Simulation summary

With PBEsol, we obtain for Ba2ScTaO6 (space group P4/mmm, no. 123) (-3.6% biaxial strain in the (001) plane) (remark: doubtful) a m_e* of 0.41 m₀.